Simulation summary

CuAl<sub>2</sub> (No. 140), substitutional-interstitial W-O pair (W on the Al site), θ phase, supercell of 96 sites, pair separation 2.22 Å, no common host neighbour, O coordinated by 3 Al; PBEsol on rescaled r²SCAN geometries (remark: not checked against measurements; the interaction reaches far, so further shells and periodic images may matter); binding energy E<sub>b</sub> (positive values indicate an attractive interaction) -0.675 eV
the aqueous cleavage of the Si-N bond of Si(CH3)(NH2)2-NHSiH3 (a cluster model of SiCN) by HF with H3PO4, 3 further explicit waters, etchant at 1 mol/L, its parts already together, associative path; LC-ωPBE-D3(BJ)/SMD//B3LYP-D4 (remark: this method missed its lab check); ΔG‡ of TS4 (Si–N bond scission) measured from the separated reactants at 25 °C -69.0 kJ mol⁻¹; G(product complex) − G(separated reactants) at 25 °C -119.8 kJ mol⁻¹
interstitial oxygen near the interface between amorphous Al<sub>2</sub>O<sub>3</sub> and the underlying amorphous InGa<sub>3</sub>Zn<sub>2</sub>O<sub>8</sub>, interface 1, 2.4 Å into a-Al<sub>2</sub>O<sub>3</sub>, charge 0: bonded to 3 Al + 1 O, charge -2: bonded to 4 Al, E<sub>F</sub> at VBM of a-InGa<sub>3</sub>Zn<sub>2</sub>O<sub>8</sub>, against gas-phase O<sub>2</sub> molecules; HISS (remark: one site in one model; not checked against measurements); E^f (q = 0) 0.62 eV; E^f (q = -1) 3.91 eV; E^f (q = -2) 6.53 eV
Si–Si bond-breaking reaction of NH<sub>4</sub>⁺/F⁻ with SiHF<sub>2</sub>-SiH<sub>3</sub>, a cluster model for silicon, in water, 3 additional explicit water molecules, 1 M preassociated etchant, associative pathway; ωB97M-V/C-PCM//B3LYP-D4 (remark: this method missed its lab check); free energy of the pre-reaction complex with respect to the isolated reactants at 25 °C 27.0 kJ mol⁻¹; Gibbs energy of the first transition state relative to the separated reactants (Si-F forms and Si-O forms, 25 °C) 59.3 kJ/mol; ΔG of the first intermediate (adduct) vs. separated reactants at 25 °C 15.8 kJ mol⁻¹; Gibbs free energy of TS2 (Si–Si bond cleavage) relative to the separated reactants at 25 °C 56.2 kJ mol⁻¹; G(INT2) − G(separated reactants) at 25 °C (bond broken, new group on the center) 37.0 kJ mol⁻¹; G(product complex) − G(separated reactants) at 25 °C -139.6 kJ mol⁻¹
gaseous NbHEt4, name: tetraethylhydridoniobium; binary-encounter-Bethe (BEB) theory on Hartree-Fock orbitals with an ωB97M-V threshold (remark: not checked against measurements); total electron-impact ionization cross section at the peak 28.2 Å²; peak position of the electron-impact ionization cross section 72 eV
the reaction Si2H6* → SiH3SiH2* + H* on Ni/Si-terminated NiSi(111) precovered with 1.9 (Cp) per nm², 1.54 nm² cell; RPBE//rev-vdW-DF2 (remark: getting through the layer probably has a higher barrier; the reactant is unbound in this method, so this means little); activation energy (E<sub>a</sub>) relative to the adsorbed reactant state 0.19 eV
rhombohedral Bi<sub>2</sub>Se<sub>3</sub>, substitutional Re impurity at the Bi site; DD-RSH-CAM (remark: this charge state isn't settled); d<sub>min</sub>(Re–Se), q = +1 2.55 Å; off-centre displacement of the Re atom at charge +1 0.28 Å
monoclinic ZrO<sub>2</sub> (No. 14), substitutional Pd impurity at the Zr site, charge -1, spin 1/2, about C1 symmetry, nucleus: O with 1 Pd at 2.14 Å and 3 Zr at 2.16 to 2.27 Å, 2.14 Å from the atom with the most spin; r²SCAN on HSE06 geometries (remark: in a test radical the isotropic part was over 25% off the all-electron value); Fermi contact hyperfine coupling a<sub>iso</sub> of ¹⁷O -10.4 MHz; axial component of the ¹⁷O hyperfine tensor, (A∥ − A<sub>iso</sub>)/2 -2.95 MHz
MoSi<sub>2</sub> (No. 139), B bound to the Mo vacancy, B coordinated by 4 Si and 3 Mo, vacancy formation energy included, B from B<sub>2</sub>H<sub>6</sub> releasing H<sub>2</sub>, removed Mo referenced to elemental Mo; r²SCAN+rVV10 on rescaled r²SCAN geometries (remark: not checked against measurements; vacancy energies converge slowly with the cell's size in this crystal); heat of solution without zero-point correction 5.55 eV; dissolution energy with r2SCAN zero-point correction 5.23 eV
bare C54-TiSi2(001), O atom (in C3CoO3; bonded to C, and to Ti of the surface; O-C 1.18 Å, O-surface Ti 2.43 Å) of reacted Co(CO)3(NO) (split into C3CoO3 (on Si and Ti), N (on Si and Ti) and O (on Si and Ti)), coverage 0.64 per nm²; RPBE ΔSCF on r²SCAN+rVV10 geometries (remark: its lab check passed, but had no case like this; the thin slab distorts; the surface is metastable, as it has a lower form; other products may be lower); O 1s core-level binding energy (CLBE, Fermi-level reference, aligned to one measured peak) 532.65 eV
breakdown of CH3CH(CH3)NCC already adsorbed on Co/Si-terminated CoSi2(110) into CH3CH(CH3)N* and C2*; rev-vdW-DF2 (remark: this method missed its lab check); activation energy (E<sub>a</sub>) relative to the adsorbed reactant state 0.59 eV
Al(acac)(CH<sub>3</sub>)<sub>2</sub> on the Cu(111) surface, acac: acetylacetonate; r²SCAN+rVV10//rev-vdW-DF2 (remark: the same calculation in rev-vdW-DF2 missed its lab check); ΔE<sub>ads</sub> (negative for stable adsorption) -0.95 eV; E<sub>f</sub> (vs. Al(s), CH<sub>4</sub>(g), H<sub>2</sub>O(g), H<sub>2</sub>(g)) 4.42 eV
atomic carbon adsorbed on molybdenum (321) with carbon preadsorbed at 9.0 atoms/nm², surface cell area 1.11 nm²; r²SCAN+rVV10//rev-vdW-DF2 (remark: the same calculation in rev-vdW-DF2 missed its lab check on clean surfaces; the surface itself rearranges; the search may have missed a lower arrangement of the layer; may include a further rebuilding of the surface); formation energy with CH<sub>4</sub>(g) and H<sub>2</sub>(g) as reference states 0.72 eV; coverage-induced change in adsorption energy from the clean surface (positive if weaker) -0.37 eV
HfSiO<sub>4</sub> (No. 141), substitutional Y impurity at the Hf site paired with a substitutional N impurity at the O site, lowest-energy configuration for each charge state; DD-r²SCAN (remark: the pair may not be bound; not checked against measurements); relaxation volume for q = -2, E<sub>F</sub> at the VBM 12.8 Å3; Ω<sub>rel</sub> for q = -2 with E<sub>F</sub> at the conduction-band minimum 5.0 Å3; dΔE_f/dε for (001) in-plane biaxial strain (positive in tension), q = -2, ε<sub>F</sub> = 0 at the VBM -236 meV/%; dE_f/dε for uniaxial stress ∥ [100] (ε > 0 in tension, q = -2, E<sub>F</sub> = E<sub>VBM</sub>, min. over orientations) -117 meV/%; max. dE_f/dε over orientations (uniaxial stress ∥ [100], tensile ε > 0, q = -2, E<sub>F</sub> = E<sub>VBM</sub>) -106 meV/%
amorphous Ga-Zn-O with Ga:Zn = 5:1, O atom (neighbours Ga at 1.88 Å (which has 5 O), Ga at 1.91 Å (3 O), Ga at 1.99 Å (6 O); 3.51 Å from the defect) at an O vacancy holding one H (charge 0; as H on metal; the missing O was bonded to 3 Ga; nearest metals Ga at 2.0 Å, Ga at 2.0 Å, Ga at 2.1 Å, Ga at 3.2 Å and Ga at 3.4 Å); HSE06 on r²SCAN geometries (remark: a learned potential made the glass; it may ionize in a larger cell; this form is never the stable one in HSE06); s-orbital spin population in the atom's PAW sphere 0.012 electrons; spin-up minus spin-down p occupancy of the atom's PAW sphere 0.040 electrons
amorphous In-Zn-O with In:Zn = 1:2, Zn atom (bonded to 4 O; 3.34 Å from the defect) at an O vacancy holding two H (charge 0; as two H on metals; the missing O was bonded to 2 In and 2 Zn; nearest metals Zn at 1.9 Å, In at 2.4 Å, Zn at 2.6 Å, In at 2.8 Å and Zn at 3.0 Å); HSE06 on r²SCAN geometries (remark: such values missed their lab check; a learned potential made the glass); C_Q(⁶⁷Zn) -16.8 MHz
AlN(10-10) with all Al on-top sites singly occupied by OH and all N on-top sites by H, band of the bend of OH bonded to Al and Mo (mixed with the bend of NH bonded to three Al; one mode per cell) at the reacting site after the step O-H* + MoO2Cl2 → O-MoO2Cl* + HCl, cell area 0.9 nm²; r²SCAN+rVV10 (remark: the product may have lower forms); ω<sub>harm</sub> 922 cm-1
Y<sub>2</sub>O<sub>3</sub> (amorphous), one Ar atom, at one cell's bottleneck, in a ring of 5 Y and 5 O atoms, centred 1.91 Å from the nearest atom of the undisturbed glass, closest contact Ar to O 2.38 Å; PBE0-D3(BJ) on r²SCAN+rVV10 geometries (remark: not checked against measurements; a learned potential made the glass; bonds of the glass change); percolation barrier for permeation through the glass, measured from the free gas 2.94 eV; diffusion activation energy E<sub>D</sub> (maximum along the most favourable pathway through the glass, measured from the most stable site) 2.48 eV
amorphous In-Zn oxide (In:Zn = 1:5), O atom (bonded to 4 Zn; 2.85 Å from the defect) at an O vacancy holding two H (charge +2; as one H on metal and a hydroxyl; the missing O was bonded to 2 In and 2 Zn; nearest metals Zn at 1.9 Å, Zn at 1.9 Å, In at 2.6 Å, In at 2.9 Å and Zn at 3.3 Å); DFT-r2SCAN (remark: not checked against measurements; a learned potential made the glass; without the cell's charged background, about 0.2 eV higher per unit of positive charge; with the core hole its sign may differ); ΔE<sub>B</sub>(O 1s, initial state) with respect to the pristine-film O average 0.16 eV; initial-state chemical shift of the O 1s XPS binding energy from the same atom's defect-free value -0.04 eV
bilayer of GaSe-type GaInS2 (S-Ga-In-S from the bottom) in AbbA CbbC stacking, stacking sequence read from the bottom up, capital letters denote anions; r²SCAN+rVV10 (remark: not checked against measurements); valence-band maximum (VBM) energy referenced to the upper vacuum level, at a fraction 0.21 of the path from Γ to K -6.663 eV; layer 1 contribution to the VBM (layers counted from the bottom) 24 %; layer 2 contribution to the VBM (layers counted from the bottom) 76 %; E<sub>CBM</sub>(Γ) − E<sub>vac</sub> (top side) -4.808 eV; fraction of the CBM probability density in layer 1 from the bottom 85 %; fraction of the CBM probability density in layer 2 from the bottom 15 %
MgZn<sub>3</sub>Se<sub>4</sub> (No. 215), W at an interstitial site, chemically ordered alloy, elemental reservoirs (Δμ<sub>i</sub> = 0 for all species); DFT-HSE06 (remark: a lower state may be missing; a hybrid suits this metal reservoir poorly; not checked against measurements); defect formation energy E^f for a mid-gap Fermi level 4.93 eV; most stable charge state with the Fermi level at midgap 2 e; E<sub>form</sub> at the VBM (q = +3) 1.35 eV; E<sub>form</sub> at the VBM (q = +2) 2.29 eV; E<sub>form</sub> at the VBM (q = +1) 4.01 eV; E<sub>form</sub> at the VBM (q = 0) 6.42 eV
4H-SiC, substitutional O impurity at the C site paired with a substitutional N impurity at the C site, hexagonal and quasi-cubic C sites, net spin 1 μB at charge 0 and 0 μB at charge -1, metastable configuration at charge -1; DFT-r2SCAN (remark: one charge is never the lowest (negative U); one charge would lose its carrier to a band; such energies were too low in their lab check); vertical photoionization energy for electron emission from charge state -1 0.82 eV; vertical luminescence energy for valence-band hole capture, initial defect charge -1 1.79 eV
hexagonal GaN, substitutional F impurity at the N site paired with a substitutional Be impurity at the Ga site, charge -1, C1 but nearly Cs symmetry, local vibrational mode: the 3rd highest of 4, in a phonon gap; DFT-r2SCAN; KE(defect Be)/KE(mode) 0.34; fractional contribution to the kinetic energy of the mode from one nitrogen atom located 1.83 Å from the defect beryllium 0.23; mode kinetic energy fraction on N at 1.75 Å from the defect Be atom (higher value of 2 such neighbors) 0.11; fraction of the mode's kinetic energy on an N atom 1.75 Å from the defect's Be (smaller fraction of 2 such atoms) 0.10; angle between the c axis and the displacement of the defect Be atom 21 deg
hydroxylated hexagonal La2O3(0001), with 10.0 OH per nm², band of the bend of OH bonded to three La (the 3rd highest in wavenumber of 4 such; 2 modes per cell) at the reacting site before the step O-H* + HfCl4 → O-HfCl3* + HCl, 1.2 nm² cell; DFT-PBEsol (remark: such values missed their lab check in r2SCAN+rVV10; one of several forms of this termination); harmonic vibrational frequency (intensity-weighted average) 583 cm-1